DFT results

At the ωB97M-V//r2SCAN+rVV10 level, tBuOH adsorbed on hydroxylated monoclinic HfO2(-111), with 2.3 terminal OH and 2.3 bridging OH per nm² (adsorbed as the whole molecule, 0.76 per square nanometre) (remark: not checked against measurements) shows an adsorption energy (negative if bound) of -1.51 eV.
According to r2SCAN+rVV10, the reaction MoCl5 → MoCl4* + Cl* (opening one of the surface's Si-Si bonds) on silicon (100) surface, 2×1 dimer reconstruction, with one hydrogen atom on each dimer atom (simulation cell cross-section 1.18 nm²) (remark: this method missed its lab check on barriers; a lower path may exist) has an activation barrier (from the adsorbed state) of 1.11 eV and a transition-state energy (relative to the separated reactants) of 0.37 eV.
According to HSE06 on r2SCAN+rVV10 geometries, wz-AlN with Hf and compensating vacancies on 6.25% and 2.08% of the cation lattice sites, respectively (fully relaxed, one Al44Hf3N48 SQS, lowest unconstrained polarization switching pathway found for 48 f.u.) has a calculated band gap (at the transition state) of 3.83 eV.
At the r²SCAN level, substitutional Bi on the Rh site at the maximum of the generalized stacking fault energy (GSFE) curve for 1/6[11-2] slip on the (111) plane in Rh (Fm-3m) (remark: not checked against measurements) shows a segregation energy (on the site nearest the fault plane, negative if bound) of -0.278 eV and a change in the fault energy per 1% of sites (estimated for a dilute random solution) of -16.4 mJ/m².
At the r2SCAN-D4/SMD//B3LYP-D4 level, the aqueous cleavage of the Si-N bond of Si(NH2)2F-NHSiH3 (a cluster model of silicon nitride) by HF with H3PO4 (3 further explicit waters, etchant at 1 mol/L, its parts already together, associative path) (remark: this method missed its lab check; probably overstates the barrier, as another protonated group would leave first; ωB97M-V's Si-N barriers are far below those from measured etch rates) shows a Gibbs energy barrier at 25 °C (largest rise from the reactants or any minimum reached first) of 35.4 kJ/mol and a log10 of the Eyring rate per bond in s⁻¹ (25 °C, 1 mol/L of preassociated etchant) of 6.6.
At the B2GP-PLYP-D3(BJ)//ωB97X-D3(BJ) level, the gas-phase ion-pair formation e⁻ + Ni(C2Me2)(CO)2 → Ni(C2Me2)(CO)⁻ + CO⁺ + e⁻ (C2Me2: 2-butyne) (remark: not checked against measurements; the double hybrid and the other functionals disagree; spin-contaminated) shows a thermochemical threshold energy at 0 K of 16.34 eV.
At the r²SCAN level, selenium-doped InP (F-43m) with a dopant concentration of 3.1×10²⁰ atoms/cm³ (1.56% of the phosphorus replaced) (periodic dopants (q = 0), undoped r2SCAN+rVV10 cell) (remark: not checked against measurements) shows a change from spin-orbit coupling in the Fermi level's depth in the band (undoped host with as many electrons in rigid bands) of -0.002 eV.
At the RPBE//rev-vdW-DF2 level, the reaction Ru(CH2CHCHCH2)* + O* → Ru(CH2CHCHCH)* + OH* on the Ru(10-11) surface shows an activation barrier from the separately adsorbed reactants of 1.45 eV.
According to r2SCAN + Landauer transport, the asymmetric (1 1 -3)/(-1 2 0) grain boundary of C54 TiSi2 with 96° misorientation (cell axes named in order of increasing length, a, b, c) (remark: this method missed its lab check on pure metals' clean boundaries; a lower structure may exist) has a specific resistance of 2.33 fΩ m², a mean electron reflection probability (incident from the (1 1 -3) grain) of 57.6 %, a mean electron reflection probability (incident from the (-1 2 0) grain) of 60.4 % and a Landauer conductance per area of 0.2534 ×10¹⁵ S/m².
According to collision-limit rate theory on r2SCAN-D4//ωB97X-D3(BJ), the protonolysis reaction NbCl5(g) + HCOOH(g) → Nb(HCOO)Cl4(g) + HCl(g) (remark: the same calculation in ωB97M-V missed its lab check on rates; no saddle was found, and the real rate may be far lower; a second search found a slower path, over a saddle) has a log10 of an upper bound on the rate constant in cm³ molecule⁻¹ s⁻¹ (100 °C, high-pressure limit) of -9.5, a log10 of an upper bound on the rate constant in cm³ molecule⁻¹ s⁻¹ (200 °C, high-pressure limit) of -9.5, a log10 of an upper bound on the rate constant in cm³ molecule⁻¹ s⁻¹ (300 °C, high-pressure limit) of -9.5 and a log10 of an upper bound on the rate constant in cm³ molecule⁻¹ s⁻¹ (400 °C, high-pressure limit) of -9.6.
According to ωB97X-D3(BJ), the transition state of the gas-phase oxidative addition Rh(EtCp) + H2 → RhH2(EtCp) (2-step triplet route, step 2) has a magnitude of the imaginary frequency of 1112 cm-1, a total Hirshfeld charge on the first reactant's atoms of 0.23 e and a net spin population on the first reactant's atoms of 1.94.
According to r2SCAN+rVV10, Ce-alloyed polar Pca2₁ Hf0.5Zr0.5O2 with Ce on 6.25% of cation sites (ε_biax = +1%, (111) film, one Hf15Zr15Ce2O64 SQS, monodomain, axes: 1 long, 3 along P (P = 0 in fluorite)) (remark: not checked against measurements) has a piezoelectric constant d33,f of a clamped film (along its normal) of -2.22 pm/V.
At the r²SCAN level, an O atom (bonded to 4 Zn; 2.79 Å from the defect) at an O vacancy (charge 0; the missing O was bonded to 1 In and 3 Zn; nearest metals Zn at 1.6 Å, Zn at 1.7 Å, In at 2.2 Å, Zn at 2.6 Å and Zn at 3.1 Å) in amorphous indium-zinc oxide (1:5 In:Zn) (remark: not checked against measurements; a learned potential made the glass; with the core hole its sign may differ) shows an initial-state O 1s binding-energy shift (relative to its element's mean in the defect-free film) of 0.44 eV and an initial-state O 1s binding-energy shift (relative to the same atom without the defect) of 0.06 eV.
At the ωB97M(2)//PBE0-D3(BJ) level, the gas-phase reaction Ta(NtBu)(NEt2)3 + H2O → Ta(NtBu)(NEt2)2(OH) + HNEt2 (remark: not checked against measurements; the reactants first form a complex; the barrier from the reactants' complex may be much higher) shows an activation enthalpy at 298 K (one step, from separated reactants) of -7.6 kJ/mol.
At the ωB97M-V/SMD//B3LYP-D4 level, Si–Si bond cleavage by water in the Si cluster model SiH(SiH3)2-SiH3 in the aqueous phase (neat H₂O, direct path not via an adduct, 3 added explicit H₂O) (remark: this method missed its lab check) shows a Gibbs energy of the reactant complex relative to the separated reactants (25 °C) of 21.8 kJ/mol, a Gibbs energy of the first transition state relative to the separated reactants (Si-O forms, Si-Si breaks and H transfer, 25 °C) of 141.2 kJ/mol, a Gibbs energy of the intermediate relative to the separated reactants (with the bond broken and a new group on the center, 25 °C) of 131.1 kJ/mol and a Gibbs energy of the product complex relative to the separated reactants (25 °C) of -32.4 kJ/mol.
At the scalar-relativistic Hartree-Fock level, an isolated neutral Mg–Ar atom pair (zero of energy at infinitely separated atoms, lowest electronic state obtained) (remark: not checked against measurements) shows an interaction energy (0.125 Å apart) of 10910.6 eV, an interaction energy (0.15 Å apart) of 7997.6 eV, an interaction energy (0.2 Å apart) of 4649.7 eV, an interaction energy (0.25 Å apart) of 2924.7 eV, an interaction energy (0.3 Å apart) of 1971.7 eV and an interaction energy (0.35 Å apart) of 1413.2 eV.
At the HISS + transition-state theory with a kT/h prefactor level, a Si dangling bond (backed by two Si and one O) near the interface of SiO2 on Si0.75Ge0.25(001) strained to Si (0.7 Å into the Si0.75Ge0.25 from interface 2, total charge +1, reaction: Si-H + H in a bond of the channel → bare Si + H2) (remark: one path at one site in one model; the H2 is bound to the site; the same calculation in HSE06 missed its lab check) shows a log10 of the zero-point-corrected forward rate per second (at 125 °C) of -2.5, a log10 of the zero-point-corrected forward rate per second (at 400 °C) of 4.0, a log10 of the zero-point-corrected reverse rate per second (at 125 °C) of 3.1 and a log10 of the zero-point-corrected reverse rate per second (at 400 °C) of 7.3.
According to a collision-limit estimate on PBE0-D3(BJ), the gas-phase reaction SiH2(C2H4) → SiH2 + C2H4 (remark: not checked against measurements) has a log10 of an upper bound on the high-pressure rate constant in s⁻¹ (200 °C) of -5.7, a log10 of an upper bound on the high-pressure rate constant in s⁻¹ (300 °C) of -1.6 and a log10 of an upper bound on the high-pressure rate constant in s⁻¹ (400 °C) of 1.3.
According to PBEsol ΔSCF on r2SCAN+rVV10 geometries, a surface Mg atom (bonded to 5 O, and to Cl of the adsorbate; level with the adsorbate-free surface's top heavy atom; one of 2 alike) beside intact adsorbed AlCl3 on bare MgO(100) (coverage 0.71 per nm²) (remark: its lab check passed, but had no case like this; its calibration, in a metal, may not carry over) has a core-level Mg 2p3/2 binding energy (from the vacuum level of the adsorbate-free surface, calibrated to one measured line) of 53.76 eV.
According to r²SCAN, As substituting for Si at the Σ11 (113)[1-10] symmetric tilt grain boundary in fluorite NiSi2 (substituting for Si 3.1 Å from the boundary plane, one solute atom per 0.72 nm²) (remark: not checked against measurements) has a segregation energy from a substitutional site in bulk NiSi2 (negative if bound) of -0.23 eV.
According to r2SCAN ΔSCF on r2SCAN+rVV10 geometries, an O atom (in CO; bonded to C) of the adsorbed product of the step Mo(CO)6 → Mo(CO)5* + CO* on bare Pt(111) surface (adsorbed at a surface density of 0.94 × 10¹⁴ per cm²) (remark: its lab check passed, but had no case like this; the program warned about the relaxation's electronic state; the product may have lower forms) has a core-level O 1s binding energy (from the Fermi level, calibrated to one measured line) of 530.31 eV.
According to RPBE on rescaled rev-vdW-DF2 geometries, Mg-substituted Ti(0001) (one host atom replaced in the top layer) (remark: the same calculation in rev-vdW-DF2 missed its lab check on pure metals; magnetic, but relaxed without spin; run without spin, though it may be magnetic) has a substitution energy (Mg taken from solid Mg, Ti returned to solid Ti) of -0.38 eV.
According to LC-ωPBE-D3(BJ)/SMD//B3LYP-D4, the reaction CH3C(O)OOH + Si(OH)(SiH3)2(SnH3) → CH3COOH + Si(OH)(SiH3)(SnH3)(OSiH3) in aqueous solution (pure water as a continuum only, non-dissociated solutes at 1 mol/L) (remark: checked against only a few measurements) has a Gibbs energy of reaction at 25 °C of -507.9 kJ/mol.
At the binary-encounter-Bethe (BEB) theory on Hartree-Fock orbitals with an ωB97M-V threshold level, gaseous Sb(NH2)3 (name: triamidoantimony) (remark: not checked against measurements) shows an electron-impact ionization rate coefficient (Maxwellian electrons, kT = 2 eV) of 4.6e-16 m³/s, an electron-impact ionization rate coefficient (Maxwellian electrons, kT = 3 eV) of 3.2e-15 m³/s, an electron-impact ionization rate coefficient (Maxwellian electrons, kT = 5 eV) of 1.8e-14 m³/s and an electron-impact ionization rate coefficient (Maxwellian electrons, kT = 10 eV) of 8.8e-14 m³/s.
At the transition-state theory on r2SCAN+rVV10 level, the reaction Ru(EtCp)2 → C14H17Ru* + H* (by C-H scission, on the surface's metal atoms; Ru(EtCp)2 = bis(ethylcyclopentadienyl)ruthenium) at a full inhibitor layer of N,N-dimethylaniline (bound by PhNMe2 → C8H10N* + ½ H2; 2.2 per nm²) on bare TiN(100) (1.78 nm² cell, gas at 10 Pa) (remark: not checked against measurements; a higher saddle may lie on the way; its electronic state is in doubt; with estimated vibrations) shows a Arrhenius activation energy of the reaction from the adsorbed state (250 °C) of 2.89 eV, a log10 of the prefactor of the reaction from the adsorbed state in s⁻¹ (250 °C) of 13.5 and a log10 of the rate constant of the reaction from the adsorbed state in s⁻¹ (250 °C) of -14.3.
According to r²SCAN, a Zn atom (bonded to 5 O at 1.98 to 2.21 Å) in amorphous In-Ga-Zn-O (In:Ga:Zn = 2:1:3) (pristine structure from quench run 2) (remark: such values missed their lab check; a learned potential made the glass) has a quadrupole coupling C_Q of ⁶⁷Zn of 13.2 MHz and a field-gradient asymmetry η of 0.84.
According to r2SCAN+rVV10, SiH3(NMe2) adsorbed on a free monolayer of MoS2, with one top S in 16 missing (adsorbed as the whole molecule, 0.72 per square nanometre) has a shortest nonbonded distance from adsorbate Si to surface S of 3.74 Å and a largest change in Si-H bond length on adsorption of 0.012 Å.
According to r²SCAN, a Zn atom (bonded to 4 O at 1.93 to 2.09 Å) in amorphous InGaZnO4 cooled from the melt at 270 K/ps (pristine structure from quench run 4) (remark: such values missed their lab check; a learned potential made the glass; the sign means little, as η is near 1) has a quadrupole coupling C_Q of ⁶⁷Zn of -18.3 MHz and a field-gradient asymmetry η of 0.94.
At the r2SCAN + Boltzmann transport with a constant mean free path level, CuBi (Pmma) (r2SCAN-optimized geometry with lattice parameters b < a < c) (remark: this method missed its lab check; without dispersion, so weakly bound layers or chains may lie too far apart; the bands' parts of the mean Hall coefficient nearly cancel, so unequal scattering could change even its sign; so anisotropic that a polycrystal's value can lie far from the mean) shows an apparent carrier density from the size of the mean Hall coefficient at 295 K of 8.21 ×10²² cm⁻³ and a Hall mobility at 295 K per nm of mean free path of 0.390 cm²/(V s).
At the r²SCAN level, a doubly H-occupied O vacancy in amorphous indium gallium zinc oxide (In:Ga:Zn = 2:1:1) (site average) (remark: a learned potential made the glass; not checked against measurements) shows a reaction energy per H of filling the vacancy from H2 gas (negative if favourable) (charge 0 when empty and 0 when filled, Fermi level at the conduction band minimum) of 0.21 eV and a reaction energy per H of filling the vacancy from H2 gas (negative if favourable) (charge +2 when empty and 0 when filled, Fermi level at the conduction band minimum) of 0.36 eV.
At the r2SCAN+rVV10 level, H adsorbed on clean Ir(100), coverage 10.2 nm⁻² (1.18 nm^2 surface supercell) (remark: from a provisional projection) shows a mean H-Ir ICOHP (added H bonded to 2 Ir) of -2.23 eV and a mean H-Ir bond order ICOBI (added H bonded to 2 Ir) of 0.32.
According to HSE, wz-AlN:Li,Hf with 8.33% Li and 16.7% Hf as percentages of all cation sites (zero pressure, one Al36Hf8Li4N48 SQS) (remark: the same calculation in r2SCAN+rVV10 missed its lab check) has an electromechanical coupling kt² of 19.7 %.